DFT results

Task: estimate the optB88-vdW//rev-vdW-DF2 result for CH<sub>2</sub>C(C)OH(ads) → CHC(C)OH(ads) + H(ads) on the Cu(111) surface (remark: not checked against measurements).
Answer: ΔE<sub>rxn</sub> (species adsorbed separately) 0.83 eV